Relaxed structures from a DFT study of a Si dangling bond (backed by three Si) near the interface of HfO2 on Si(001)

They can include metastable forms and reference structures, such as a clean host or a free molecule. Learned potentials proposed many of the starting structures, and made any amorphous part.

A reaction's end (FH5Hf39O90Si104), relaxed in r2SCAN:
239
Lattice="10.8885 0 0 0 10.8885 0 -0.3885 -0.5417 31.6355" pbc="T T T"
O 1.264 9.354 0.091
O 1.186 4.173 0.262
Si 7.619 8.39 0.393
Si 0.144 10.519 0.402
Si 5.335 10.712 0.421
Si 2.393 3.096 0.535
Si 10.85 5.2 0.633
Si 7.376 3.204 0.726
Si 5.788 5.005 0.725
Si 2.338 8.24 0.658
Si 1.222 1.339 1.68
Si 9.304 9.505 1.684
Si 6.496 1.352 1.835
Si 9.264 4.036 1.881
Si 3.942 4.135 1.932
Si 6.665 6.814 1.901
Si 3.882 9.515 1.858
Si 1.105 6.766 1.958
Si 7.985 0.004 3.101
Si 10.69 2.626 3.124
Si 2.529 0.034 3.174
Si 5.244 8.146 3.217
Si 10.603 8.176 3.193
Si 5.187 2.679 3.278
Si 2.553 5.47 3.269
Si 8.031 5.479 3.278
Si 9.332 1.323 4.531
Si 1.158 4.035 4.518
Si 1.135 9.54 4.516
Si 6.636 9.535 4.515
Si 3.851 1.335 4.626
Si 6.608 4.077 4.565
Si 3.886 6.823 4.62
Si 9.356 6.82 4.64
Si 5.27 -0.023 5.915
Si 10.676 -0.019 5.916
Si 2.496 2.714 5.944
Si 7.984 2.704 5.901
Si 5.248 5.431 5.944
Si 10.733 5.419 5.921
Si 2.497 8.187 5.919
Si 7.96 8.184 5.932
Si 1.141 1.346 7.284
Si 6.623 1.345 7.285
Si 3.88 4.069 7.304
Si 9.348 4.067 7.262
Si 1.182 6.788 7.302
Si 6.613 6.809 7.283
Si 3.892 9.517 7.271
Si 9.329 9.517 7.305
Si 2.532 -0.007 8.615
Si 10.693 2.717 8.643
Si 7.995 5.443 8.608
Si 5.237 8.149 8.639
Si 7.972 -0.013 8.67
Si 5.256 2.701 8.652
Si 2.539 5.434 8.681
Si 10.691 8.144 8.656
Si 3.871 1.335 10.005
Si 9.347 1.363 10.01
Si 1.164 4.056 10.031
Si 6.642 4.095 9.971
Si 3.92 6.789 10.035
Si 9.338 6.768 10.019
Si 1.197 9.514 9.983
Si 6.585 9.502 10.017
Si 10.745 0.004 11.335
Si 8.003 2.762 11.342
Si 5.213 -0.024 11.377
Si 2.529 2.689 11.393
Si 5.292 5.409 11.376
Si 10.707 5.422 11.402
Si 7.93 8.101 11.359
Si 2.548 8.163 11.363
Si 6.571 1.437 12.625
Si 9.344 9.504 12.585
Si 3.926 4.043 12.725
Si 1.231 6.779 12.724
Si 1.183 1.333 12.793
Si 9.354 4.069 12.792
Si 6.612 6.738 12.806
Si 3.871 9.495 12.787
Si 7.98 0.056 13.808
Si 10.679 8.156 13.957
Si 5.263 2.704 14.133
Si 2.639 5.424 14.097
Si 5.209 8.093 14.143
Si 2.534 -0.021 14.192
Si -0.135 2.736 14.17
Si 7.987 5.379 14.206
Si 6.679 9.6 15.151
Si 9.235 1.327 15.305
Si 9.465 6.77 15.413
Si 1.114 9.424 15.429
Si 1.309 4.098 15.518
Si 3.959 1.307 15.565
Si 6.59 4.028 15.608
Si 3.918 6.731 15.645
Si 8.109 8.347 16.432
Si 10.323 -0.283 16.558
Si 0.336 5.87 16.722
Si 1.979 7.626 16.664
Si 5.552 -0.012 16.751
Si 7.677 2.298 16.792
Si 2.912 2.966 16.893
Si 5.144 5.207 17.11
O 9.175 9.49 17.199
O 6.631 1.113 17.332
O 6.974 7.653 17.325
O 4.031 4.02 17.576
O 10.592 0.423 18.023
H 8.376 2.844 17.982
O 5.006 9.889 17.961
H 2.159 8.06 18.068
O -0.012 5.414 18.232
O 2.353 2.319 18.287
O 5.741 5.754 18.537
Hf 5.986 7.994 19.042
Hf 9.237 10.22 19.311
O 7.733 8.966 19.407
Hf 1.004 1.389 19.463
O 1.682 10.287 19.538
O 3.919 7.883 19.578
Hf 3.687 9.992 19.701
O 10.583 2.83 19.786
O 8.585 6.138 19.85
O 8.092 0.887 19.884
O 4.336 1.057 19.93
O 5.985 3.005 20.029
Hf 10.124 4.849 19.974
Hf 3.949 3.164 20.201
O 10.129 8.733 20.305
Hf 6.842 4.948 20.447
O 2.493 4.553 20.484
O 5.506 9.722 20.615
O 8.514 3.765 20.66
O 10.497 0.368 20.785
Hf 6.252 0.898 20.771
O 6.529 7.122 20.756
O 2.098 1.964 21.067
O 4.828 5.053 21.054
Hf 3.351 6.611 21.138
Hf 8.399 7.841 21.178
Hf 9.221 1.999 21.384
O 0.361 5.27 21.547
Hf 0.872 9.57 21.476
O 1.536 7.636 21.58
O 2.965 10.06 21.63
O 7.652 9.872 21.886
O 7.323 1.932 22.187
O 4.065 2.87 22.235
Hf 1.677 3.804 22.286
O 4.433 7.665 22.332
O 9.157 6.339 22.422
O 6.918 4.929 22.497
O 5.262 0.457 22.642
O -0.21 2.818 22.56
Hf 3.217 0.857 22.741
Hf 5.723 9.102 22.751
O 3.052 5.431 22.931
O 10.207 8.728 22.855
Hf 0.18 6.758 23.005
Hf 5.031 4.52 23.221
O 1.097 -0.25 23.257
O 7.438 7.95 23.258
O 9.241 0.757 23.398
O 2.06 2.25 23.678
Hf 8.643 9.742 23.726
Hf 7.859 5.993 24.022
Hf 0.229 1.471 24.085
Hf 6.81 1.477 24.101
O 0.886 5.034 24.063
O 1.657 7.727 24.348
O 5.992 3.234 24.412
O 6.702 10.346 24.427
O 3.33 -0.263 24.49
O 5.754 5.982 24.515
O 5 8.58 24.757
O 9.963 6.647 24.852
Hf 2.641 5.991 24.951
O 3.688 4.239 25.079
O 8.577 4.403 25.216
Hf 1.692 9.573 25.264
O 0.289 2.852 25.539
O 5.163 1.316 25.592
O 8.883 9.587 25.718
O 0.751 0.387 25.787
O 8.03 1.498 25.763
Hf 10.546 4.789 25.777
O 7.681 7.019 25.855
Hf 4.813 10.261 25.901
Hf 5.703 7.242 26.1
Hf 4.428 2.992 26.383
O 3.689 6.83 26.486
O 1.44 5.656 26.55
Hf 9.434 7.741 26.59
O 0.371 8.71 26.75
O 3.081 9.484 26.787
Hf 7.833 3.273 26.857
O 5.975 4.18 26.901
O 6.265 9.184 27.055
Hf 8.049 -0.153 27.317
O 2.57 2.667 27.323
Hf 0.526 1.814 27.352
O 9.807 3.348 27.36
O 9.926 5.958 27.527
O 4.542 0.303 27.946
O 9.867 0.467 27.86
O 7.127 1.677 28.009
Hf 2.372 6.656 28.127
O 6.154 6.72 28.117
O 8.95 8.878 28.24
O 1.47 0.202 28.55
O 7.858 4.308 28.744
O 3.723 5.276 28.652
Hf -0.017 9.69 28.676
O 4.776 2.937 28.78
Hf 3.167 9.932 28.816
Hf 5.896 4.877 28.891
Hf 10.13 4.576 29.037
O 1.674 8.455 29.008
O 0.614 2.967 29.055
Hf 2.57 3.606 29.14
O 6.979 -0.462 29.203
O 1.248 5.352 29.187
O 4.393 8.413 29.235
Hf 6.375 8.467 29.18
Hf 5.686 1.159 29.286
O 10.217 -0.498 30.518
H 9.706 0.969 30.457
F 9.384 1.882 30.55
O 7.485 7.359 30.507
O 4.421 -0.048 30.626
O 2.794 2.439 30.754
O 5.349 4.889 30.799
H 7.055 2.349 30.863
O 9.786 5.164 30.897
H 2.617 7.014 31.153
O 6.069 9.023 31.587

A reaction's end (FH5Hf39O90Si104), relaxed in r2SCAN:
239
Lattice="10.8885 0 0 0 10.8885 0 -0.3885 -0.5417 31.6355" pbc="T T T"
O 1.334 9.347 0.172
O 1.179 4.163 0.275
Si 7.634 8.409 0.391
Si 0.162 10.475 0.395
Si 5.356 10.733 0.426
Si 2.396 3.092 0.535
Si 10.861 5.212 0.638
Si 2.397 8.219 0.699
Si 5.786 5.022 0.757
Si 7.352 3.209 0.865
Si 1.226 1.325 1.665
Si 9.322 9.492 1.7
Si 6.502 1.326 1.908
Si 9.29 4.039 1.911
Si 3.942 4.125 1.943
Si 6.676 6.835 1.904
Si 3.924 9.52 1.88
Si 1.127 6.758 1.975
Si 8.01 -0.019 3.136
Si 10.714 2.614 3.135
Si 2.537 0.03 3.172
Si 5.269 8.151 3.243
Si 10.617 8.163 3.207
Si 5.184 2.682 3.311
Si 2.56 5.454 3.288
Si 8.029 5.484 3.286
Si 9.35 1.319 4.547
Si 1.171 4.02 4.539
Si 1.148 9.535 4.523
Si 6.657 9.524 4.549
Si 3.85 1.322 4.643
Si 6.614 4.081 4.583
Si 3.898 6.819 4.628
Si 9.368 6.809 4.654
Si 5.279 -0.029 5.929
Si 10.691 -0.025 5.929
Si 7.994 2.701 5.91
Si 10.742 5.406 5.933
Si 2.507 8.182 5.927
Si 2.506 2.704 5.965
Si 5.255 5.432 5.961
Si 7.978 8.17 5.956
Si 1.15 1.338 7.302
Si 6.631 1.342 7.295
Si 3.889 4.064 7.318
Si 9.355 4.06 7.276
Si 1.191 6.782 7.309
Si 6.622 6.803 7.301
Si 3.9 9.51 7.282
Si 9.344 9.512 7.319
Si 2.541 -0.014 8.628
Si 8.003 5.435 8.622
Si 7.981 -0.017 8.678
Si 5.266 2.697 8.664
Si 10.699 2.71 8.656
Si 2.546 5.429 8.691
Si 5.245 8.145 8.652
Si 10.702 8.138 8.667
Si 3.878 1.331 10.014
Si 9.353 1.357 10.021
Si 1.17 4.052 10.04
Si 6.65 4.089 9.984
Si 3.926 6.784 10.044
Si 9.345 6.763 10.028
Si 1.205 9.508 9.995
Si 6.593 9.499 10.025
Si -0.138 -0.001 11.343
Si 5.219 -0.028 11.385
Si 2.535 2.685 11.4
Si 8.009 2.757 11.352
Si 5.298 5.405 11.384
Si 10.713 5.417 11.41
Si 7.937 8.096 11.366
Si 2.555 8.158 11.372
Si 6.575 1.433 12.632
Si 9.349 9.5 12.591
Si 3.931 4.039 12.732
Si 1.236 6.775 12.731
Si 1.188 1.33 12.799
Si 9.359 4.065 12.799
Si 6.618 6.734 12.813
Si 3.877 9.491 12.794
Si 7.983 0.052 13.813
Si 10.684 8.152 13.962
Si 5.266 2.7 14.138
Si 2.642 5.42 14.102
Si 5.214 8.09 14.148
Si 2.538 -0.025 14.196
Si -0.131 2.732 14.174
Si 7.992 5.375 14.211
Si 6.682 9.597 15.154
Si 9.236 1.325 15.308
Si 9.468 6.767 15.417
Si 1.118 9.421 15.431
Si 1.31 4.094 15.522
Si 3.961 1.305 15.568
Si 6.593 4.025 15.612
Si 3.92 6.729 15.647
Si 8.111 8.343 16.434
Si 10.327 10.604 16.557
Si 0.339 5.868 16.724
Si 1.981 7.624 16.667
Si 5.552 -0.015 16.752
Si 7.679 2.295 16.796
Si 2.913 2.963 16.895
Si 5.143 5.205 17.108
O 9.179 9.487 17.197
O 6.633 1.109 17.334
O 6.974 7.648 17.324
O 4.03 4.02 17.571
O 10.592 0.425 18.02
H 8.378 2.841 17.986
O 5.003 9.886 17.959
H 2.159 8.058 18.07
O -0.01 5.414 18.234
O 2.356 2.317 18.289
O 5.737 5.753 18.535
Hf 5.978 7.993 19.037
Hf 9.234 10.224 19.305
O 7.724 8.973 19.4
Hf 1 1.392 19.462
O 1.676 10.287 19.534
O 3.911 7.879 19.573
Hf 3.68 9.99 19.699
O 10.58 2.833 19.783
O 8.579 6.141 19.838
O 8.091 0.892 19.877
O 4.337 1.051 19.928
O 5.982 3.006 20.02
Hf 10.118 4.852 19.974
Hf 3.95 3.158 20.206
O 10.122 8.734 20.296
Hf 6.835 4.946 20.44
O 2.491 4.548 20.483
O 5.495 9.713 20.613
O 8.509 3.768 20.659
O 6.523 7.12 20.746
O 10.493 0.369 20.778
Hf 6.253 0.881 20.768
O 2.096 1.961 21.068
O 4.824 5.05 21.053
Hf 3.346 6.607 21.134
Hf 8.391 7.841 21.164
Hf 9.215 1.999 21.381
O 0.36 5.273 21.542
Hf 0.866 9.572 21.471
O 1.531 7.639 21.573
O 2.958 10.061 21.628
O 7.632 9.893 21.875
O 7.311 1.933 22.178
O 4.067 2.865 22.24
Hf 1.672 3.804 22.283
O 4.426 7.664 22.326
O 9.152 6.344 22.406
O 6.912 4.934 22.49
O 5.252 0.451 22.639
O -0.215 2.823 22.555
Hf 3.207 0.857 22.742
O 10.199 8.732 22.844
Hf 5.709 9.105 22.751
O 3.05 5.427 22.93
Hf 0.175 6.763 22.996
Hf 5.031 4.519 23.224
O 7.431 7.961 23.238
O 1.088 -0.249 23.255
O 9.242 0.761 23.37
O 2.051 2.253 23.678
Hf 8.635 9.754 23.705
Hf 7.849 6.007 24.007
Hf 0.219 1.474 24.082
Hf 6.793 1.484 24.09
O 0.88 5.038 24.055
O 1.654 7.725 24.34
O 6.016 3.253 24.417
O 6.696 10.351 24.431
O 3.313 -0.261 24.491
O 5.74 5.995 24.503
O 9.952 6.655 24.832
O 4.984 8.586 24.753
Hf 2.637 5.988 24.947
O 3.684 4.235 25.087
O 8.569 4.421 25.197
Hf 1.673 9.571 25.262
O 0.268 2.858 25.532
O 5.141 1.329 25.57
O 8.039 1.519 25.728
O 8.893 9.611 25.693
O 0.735 0.393 25.789
Hf 10.536 4.801 25.76
O 7.668 7.035 25.837
Hf 4.796 10.271 25.898
Hf 5.691 7.249 26.095
Hf 4.408 2.987 26.403
O 1.429 5.656 26.543
O 3.68 6.824 26.49
Hf 9.424 7.764 26.565
O 0.369 8.697 26.734
Hf 7.812 3.294 26.82
O 3.066 9.474 26.782
O 5.954 4.204 26.891
O 6.252 9.19 27.039
Hf 8.033 -0.135 27.283
Hf 0.501 1.826 27.35
O 2.527 2.692 27.323
O 9.787 3.374 27.347
O 9.91 5.984 27.503
O 4.509 0.319 27.925
O 9.836 0.495 27.865
O 7.089 1.693 27.946
Hf 2.346 6.673 28.118
O 6.139 6.732 28.117
O 8.913 8.892 28.205
O 1.449 0.221 28.548
O 4.738 2.955 28.733
O 7.845 4.321 28.726
O 3.696 5.308 28.701
Hf -0.046 9.711 28.676
Hf 3.15 9.945 28.8
Hf 5.877 4.884 28.881
Hf 10.103 4.617 29.01
O 1.666 8.464 29.004
O 0.564 2.983 29.069
Hf 2.533 3.626 29.138
O 6.967 -0.435 29.167
O 1.215 5.371 29.177
Hf 6.391 8.488 29.162
Hf 5.682 1.183 29.268
O 4.414 8.466 29.255
H 9.554 1.611 30.477
O 7.487 7.375 30.506
O 10.218 10.21 30.507
O 4.447 -0.002 30.648
O 2.784 2.459 30.746
F 6.913 2.212 30.839
O 5.4 4.816 30.811
H 9.417 2.219 30.885
O 9.775 5.138 30.901
H 2.663 6.992 31.185
O 6.104 9.06 31.6

A reaction's end (FH5Hf39O90Si104), relaxed in HSE06:
239
Lattice="10.8885 0 0 0 10.8885 0 -0.3885 -0.5417 31.6355" pbc="T T T"
O 1.276 9.354 0.125
O 1.183 4.171 0.303
Si 7.618 8.404 0.413
Si 0.154 10.514 0.417
Si 5.342 10.723 0.443
Si 2.392 3.099 0.559
Si 5.794 5.007 0.746
Si 10.851 5.203 0.65
Si 2.345 8.243 0.696
Si 7.377 3.21 0.766
Si 1.222 1.341 1.699
Si 9.308 9.51 1.702
Si 6.496 1.356 1.865
Si 9.266 4.045 1.905
Si 3.945 4.137 1.949
Si 6.666 6.822 1.916
Si 3.887 9.526 1.882
Si 1.103 6.767 1.979
Si 7.989 0.008 3.118
Si 10.691 2.63 3.14
Si 2.529 0.041 3.192
Si 5.245 8.151 3.234
Si 10.601 8.178 3.209
Si 5.185 2.683 3.297
Si 2.554 5.471 3.284
Si 8.029 5.488 3.293
Si 9.332 1.327 4.545
Si 1.159 4.036 4.53
Si 1.134 9.543 4.527
Si 6.638 9.538 4.527
Si 3.849 1.34 4.642
Si 6.607 4.083 4.574
Si 3.885 6.827 4.632
Si 9.354 6.825 4.656
Si 5.269 -0.021 5.922
Si 10.675 -0.017 5.924
Si 7.981 2.708 5.907
Si 10.732 5.42 5.927
Si 2.494 8.189 5.926
Si 7.958 8.188 5.943
Si 2.494 2.718 5.955
Si 5.246 5.434 5.951
Si 1.139 1.348 7.289
Si 6.62 1.348 7.288
Si 3.878 4.072 7.31
Si 9.346 4.069 7.265
Si 1.18 6.79 7.305
Si 6.61 6.811 7.287
Si 3.89 9.519 7.273
Si 9.327 9.52 7.311
Si 2.529 -0.006 8.614
Si 10.688 2.718 8.643
Si 7.992 5.444 8.607
Si 5.232 8.151 8.639
Si 7.968 -0.01 8.671
Si 5.253 2.703 8.652
Si 2.536 5.436 8.682
Si 10.687 8.145 8.656
Si 3.868 1.335 10
Si 9.343 1.365 10.008
Si 1.159 4.057 10.026
Si 6.639 4.096 9.967
Si 3.915 6.79 10.032
Si 9.334 6.768 10.015
Si 1.193 9.515 9.979
Si 6.581 9.504 10.012
Si 10.739 0.004 11.327
Si 7.999 2.764 11.334
Si 7.924 8.1 11.348
Si 5.207 -0.024 11.37
Si 2.523 2.687 11.382
Si 5.287 5.409 11.367
Si 10.702 5.421 11.394
Si 2.543 8.164 11.355
Si 6.566 1.437 12.612
Si 9.336 9.502 12.571
Si 3.92 4.04 12.708
Si 1.225 6.779 12.711
Si 1.177 1.332 12.78
Si 9.349 4.068 12.782
Si 6.608 6.739 12.793
Si 3.865 9.495 12.777
Si 7.973 0.053 13.792
Si 10.672 8.154 13.94
Si 5.255 2.704 14.112
Si 2.631 5.42 14.076
Si 5.203 8.091 14.126
Si 2.526 -0.023 14.177
Si -0.141 2.734 14.154
Si 7.982 5.381 14.189
Si 6.67 9.599 15.135
Si 9.231 1.322 15.285
Si 9.458 6.773 15.395
Si 1.104 9.42 15.408
Si 3.953 1.309 15.541
Si 1.302 4.098 15.497
Si 6.58 4.03 15.582
Si 3.911 6.722 15.616
Si 8.104 8.352 16.416
Si 10.316 10.601 16.545
Si 1.972 7.617 16.631
Si 5.541 -0.009 16.731
Si 0.326 5.866 16.699
Si 7.667 2.297 16.755
Si 2.906 2.966 16.869
Si 5.135 5.207 17.087
O 9.168 9.491 17.186
O 6.622 1.118 17.294
O 6.971 7.67 17.316
O 4.023 4.021 17.54
H 8.363 2.838 17.947
O 10.592 0.411 18.01
H 2.171 8.048 18.032
O 4.997 9.908 17.951
O -0.03 5.411 18.206
O 2.344 2.314 18.255
O 5.73 5.755 18.512
Hf 5.986 7.994 19.034
Hf 9.237 10.218 19.303
Hf 1.008 1.389 19.447
O 7.737 8.957 19.408
O 1.688 10.294 19.532
O 3.92 7.893 19.573
Hf 3.693 10 19.701
O 10.584 2.827 19.78
O 8.091 0.877 19.889
O 4.338 1.063 19.946
O 8.59 6.131 19.859
O 5.983 3.004 20.049
Hf 10.127 4.844 19.959
Hf 3.951 3.169 20.219
O 10.124 8.739 20.307
O 2.5 4.564 20.49
Hf 6.845 4.945 20.456
O 5.51 9.728 20.611
O 8.52 3.762 20.65
O 6.532 7.111 20.737
O 10.502 0.37 20.767
Hf 6.254 0.899 20.779
O 2.102 1.979 21.051
O 4.831 5.054 21.058
Hf 3.355 6.617 21.137
Hf 8.395 7.837 21.173
Hf 9.226 1.996 21.375
O 0.355 5.268 21.539
Hf 0.87 9.572 21.47
O 1.534 7.639 21.578
O 2.958 10.067 21.623
O 7.646 9.864 21.891
O 7.334 1.92 22.196
O 4.055 2.88 22.243
Hf 1.674 3.808 22.283
O 4.438 7.671 22.326
O 9.158 6.348 22.428
O 6.918 4.926 22.503
O 5.258 0.461 22.643
O -0.208 2.813 22.554
Hf 3.21 0.858 22.735
Hf 5.724 9.106 22.755
O 3.053 5.442 22.93
O 10.212 8.731 22.854
Hf 0.177 6.761 23
Hf 5.027 4.53 23.224
O 1.106 -0.246 23.253
O 7.437 7.948 23.252
O 9.259 0.746 23.395
O 2.056 2.251 23.667
Hf 8.642 9.741 23.722
Hf 7.862 5.994 24.027
Hf 0.231 1.472 24.081
Hf 6.796 1.478 24.107
O 0.888 5.041 24.061
O 1.652 7.73 24.349
O 5.962 3.226 24.418
O 6.704 10.347 24.419
O 3.335 -0.266 24.487
O 5.766 5.98 24.521
O 5.01 8.577 24.763
Hf 2.635 5.997 24.949
O 9.963 6.641 24.851
O 3.688 4.253 25.074
O 8.578 4.403 25.227
Hf 1.695 9.579 25.259
O 0.288 2.85 25.539
O 5.163 1.309 25.605
O 8.88 9.582 25.714
O 0.76 0.393 25.78
O 8.018 1.499 25.764
Hf 10.547 4.788 25.778
O 7.685 7.021 25.855
Hf 4.813 10.255 25.903
Hf 5.71 7.238 26.108
Hf 4.433 3 26.367
O 1.444 5.66 26.549
O 3.69 6.828 26.485
Hf 9.442 7.743 26.584
O 0.37 8.72 26.744
O 3.083 9.49 26.784
Hf 7.844 3.269 26.873
O 5.981 4.162 26.915
O 6.262 9.172 27.057
Hf 8.06 -0.158 27.32
Hf 0.537 1.814 27.349
O 2.583 2.669 27.326
O 9.821 3.358 27.363
O 9.936 5.96 27.526
O 9.879 0.466 27.856
O 4.554 0.287 27.956
O 7.145 1.667 28.02
Hf 2.381 6.645 28.126
O 6.154 6.711 28.126
O 8.964 8.882 28.232
O 1.477 0.198 28.548
O 7.863 4.304 28.744
O 3.731 5.263 28.655
Hf -0.01 9.691 28.672
O 4.784 2.924 28.8
Hf 3.171 9.926 28.811
Hf 5.895 4.862 28.905
Hf 10.146 4.582 29.039
O 1.681 8.447 28.996
O 0.621 2.967 29.051
Hf 2.578 3.596 29.149
O 6.986 -0.476 29.195
O 1.263 5.343 29.188
O 4.396 8.415 29.244
Hf 6.373 8.46 29.183
Hf 5.699 1.146 29.289
O 10.238 -0.519 30.529
H 9.708 0.936 30.496
O 7.48 7.378 30.528
O 4.442 -0.04 30.644
F 9.379 1.837 30.602
O 2.78 2.448 30.776
O 5.364 4.873 30.816
H 7.063 2.354 30.906
O 9.806 5.154 30.903
H 2.623 7.019 31.191
O 6.074 9.035 31.621

A reaction's end (FH5Hf39O90Si104), relaxed in HSE06:
239
Lattice="10.8885 0 0 0 10.8885 0 -0.3885 -0.5417 31.6355" pbc="T T T"
O 6.496 9.615 0.004
O 1.339 9.353 0.202
O 1.177 4.163 0.314
Si 7.631 8.423 0.411
Si 0.167 10.479 0.406
Si 5.361 10.744 0.45
Si 2.394 3.095 0.559
Si 10.861 5.215 0.654
Si 2.397 8.227 0.731
Si 5.791 5.023 0.772
Si 7.352 3.211 0.896
Si 1.224 1.329 1.684
Si 9.325 9.5 1.714
Si 6.499 1.33 1.939
Si 9.291 4.047 1.93
Si 6.675 6.841 1.917
Si 3.925 9.531 1.901
Si 3.945 4.129 1.958
Si 1.122 6.761 1.994
Si 10.713 2.618 3.15
Si 2.535 0.037 3.188
Si 8.013 -0.015 3.152
Si 10.612 8.168 3.22
Si 5.18 2.687 3.329
Si 2.56 5.458 3.3
Si 8.025 5.49 3.297
Si 5.267 8.155 3.256
Si 1.171 4.023 4.547
Si 1.145 9.539 4.532
Si 9.349 1.324 4.559
Si 6.612 4.087 4.591
Si 3.896 6.824 4.638
Si 6.658 9.526 4.558
Si 3.846 1.328 4.657
Si 9.364 6.814 4.665
Si 5.277 -0.027 5.934
Si 10.689 -0.023 5.936
Si 7.99 2.705 5.915
Si 10.74 5.409 5.937
Si 2.503 8.184 5.932
Si 2.502 2.708 5.975
Si 5.252 5.435 5.966
Si 7.974 8.174 5.964
Si 1.146 1.34 7.305
Si 6.628 1.345 7.296
Si 3.887 4.067 7.322
Si 9.352 4.063 7.276
Si 1.188 6.784 7.311
Si 6.618 6.805 7.304
Si 3.897 9.512 7.283
Si 9.341 9.515 7.323
Si 2.538 -0.014 8.626
Si 7.999 5.436 8.62
Si 5.239 8.146 8.65
Si 7.976 -0.015 8.677
Si 5.262 2.698 8.662
Si 10.693 2.711 8.654
Si 2.542 5.431 8.69
Si 10.698 8.138 8.665
Si 3.875 1.33 10.008
Si 9.348 1.359 10.016
Si 1.165 4.053 10.033
Si 6.646 4.09 9.977
Si 3.921 6.785 10.039
Si 9.341 6.764 10.023
Si 1.201 9.509 9.989
Si 6.587 9.501 10.019
Si 10.745 -0.001 11.333
Si 8.004 2.758 11.343
Si 5.214 -0.029 11.377
Si 2.528 2.683 11.387
Si 5.292 5.405 11.374
Si 10.708 5.417 11.401
Si 7.93 8.096 11.354
Si 2.549 8.159 11.363
Si 6.57 1.433 12.618
Si 9.341 9.498 12.577
Si 3.924 4.036 12.713
Si 1.23 6.774 12.717
Si 1.181 1.328 12.785
Si 9.354 4.064 12.787
Si 6.613 6.735 12.798
Si 3.87 9.491 12.782
Si 7.976 0.048 13.796
Si 10.676 8.15 13.944
Si 5.259 2.7 14.117
Si 2.634 5.416 14.08
Si 5.207 8.087 14.13
Si 2.53 -0.027 14.18
Si -0.137 2.73 14.157
Si 7.985 5.376 14.193
Si 6.672 9.596 15.138
Si 9.233 1.319 15.287
Si 9.46 6.77 15.398
Si 1.108 9.417 15.41
Si 3.955 1.306 15.543
Si 1.304 4.094 15.499
Si 6.583 4.027 15.585
Si 3.913 6.72 15.617
Si 8.105 8.348 16.418
Si 10.319 10.599 16.544
Si 1.974 7.613 16.633
Si 5.542 -0.012 16.732
Si 0.328 5.863 16.7
Si 7.67 2.294 16.758
Si 2.905 2.962 16.868
Si 5.134 5.203 17.086
O 9.171 9.488 17.183
O 6.624 1.114 17.294
O 6.971 7.665 17.314
O 4.021 4.019 17.535
H 8.366 2.834 17.95
O 4.994 9.905 17.949
O 10.591 0.413 18.007
H 2.172 8.043 18.034
O -0.029 5.41 18.206
O 2.341 2.309 18.252
O 5.726 5.754 18.51
Hf 5.978 7.994 19.029
Hf 9.234 10.222 19.297
Hf 1.005 1.392 19.447
O 7.729 8.965 19.402
O 1.682 10.294 19.529
O 3.913 7.891 19.569
Hf 3.687 9.999 19.7
O 10.582 2.83 19.777
O 8.585 6.135 19.849
O 8.091 0.883 19.881
O 4.34 1.06 19.942
O 5.981 3.006 20.041
Hf 10.122 4.847 19.958
Hf 3.954 3.165 20.225
O 10.117 8.742 20.3
Hf 6.839 4.944 20.449
O 2.498 4.559 20.489
O 8.516 3.766 20.649
O 5.5 9.721 20.608
O 6.526 7.11 20.727
O 10.498 0.372 20.762
Hf 6.255 0.883 20.777
O 2.102 1.978 21.051
O 4.827 5.052 21.058
Hf 3.351 6.615 21.135
Hf 8.387 7.839 21.16
Hf 9.221 1.998 21.372
O 0.354 5.273 21.534
Hf 0.864 9.575 21.466
O 1.531 7.642 21.572
O 2.952 10.069 21.622
O 7.626 9.886 21.882
O 7.324 1.922 22.187
O 4.059 2.875 22.248
Hf 1.668 3.81 22.28
O 4.432 7.671 22.321
O 9.152 6.355 22.414
O -0.212 2.819 22.549
O 6.913 4.935 22.495
O 5.249 0.456 22.641
Hf 3.201 0.859 22.738
O 10.205 8.737 22.845
Hf 5.71 9.11 22.757
O 3.052 5.438 22.93
Hf 0.173 6.767 22.993
Hf 5.029 4.529 23.228
O 7.431 7.96 23.234
O 1.098 -0.243 23.25
O 9.26 0.751 23.369
O 2.047 2.255 23.666
Hf 8.633 9.754 23.703
Hf 7.853 6.008 24.013
Hf 0.222 1.476 24.078
Hf 6.781 1.486 24.096
O 0.883 5.045 24.053
O 1.65 7.728 24.343
O 5.992 3.248 24.418
O 6.697 10.354 24.424
O 3.321 -0.261 24.488
O 5.752 5.994 24.509
O 9.952 6.65 24.834
O 4.993 8.586 24.759
Hf 2.632 5.994 24.945
O 3.687 4.249 25.086
O 8.571 4.421 25.209
Hf 1.678 9.578 25.257
O 0.268 2.856 25.533
O 5.141 1.327 25.586
O 8.026 1.518 25.731
O 8.889 9.605 25.692
O 0.745 0.399 25.782
Hf 10.538 4.799 25.763
O 7.673 7.038 25.838
Hf 4.799 10.269 25.901
Hf 5.698 7.248 26.102
Hf 4.411 2.995 26.398
O 1.432 5.658 26.541
O 3.68 6.825 26.489
Hf 9.433 7.765 26.561
O 0.368 8.71 26.729
Hf 7.823 3.289 26.837
O 3.071 9.484 26.778
O 5.963 4.187 26.905
O 6.25 9.18 27.042
Hf 8.047 -0.139 27.289
Hf 0.512 1.825 27.348
O 2.537 2.692 27.329
O 9.801 3.381 27.35
O 9.921 5.985 27.505
O 4.527 0.304 27.939
O 9.851 0.491 27.861
O 7.115 1.684 27.965
Hf 2.354 6.659 28.115
O 6.137 6.723 28.125
O 8.93 8.895 28.201
O 1.459 0.214 28.546
O 4.748 2.942 28.746
O 7.851 4.318 28.729
O 3.703 5.292 28.699
Hf -0.037 9.71 28.676
Hf 3.157 9.94 28.793
Hf 5.878 4.871 28.893
Hf 10.116 4.618 29.014
O 1.677 8.455 28.989
O 0.57 2.98 29.066
Hf 2.538 3.616 29.149
O 6.976 -0.449 29.163
O 1.228 5.359 29.177
Hf 6.39 8.483 29.164
Hf 5.701 1.171 29.277
O 4.42 8.472 29.267
O 7.478 7.393 30.527
O 10.241 10.206 30.515
H 9.577 1.577 30.571
O 4.471 0.008 30.669
O 2.771 2.466 30.768
O 5.407 4.806 30.825
F 6.922 2.196 30.877
O 9.792 5.129 30.907
H 9.454 2.189 30.979
H 2.662 7.001 31.218
